Within r²SCAN, tetragonal hafnium tungsten ruthenium boride (Hf2WRu5B2) (P4/mbm) is found to have a formation energy of -0.65 eV per atom. Mo3Fe8Ir (P3m1) was studied in r²SCAN, where its formation energy equals 0.10 eV per atom.